Computed values

Task: estimate the r2SCAN meta-GGA result for slip by 1/6[11-2] on (111) in Al3Sc (Pm-3m) (between atomic planes 2.34 Å apart, under 2% tensile biaxial strain in the plane).
Answer: Burgers vector magnitude of the slip 1.702 Å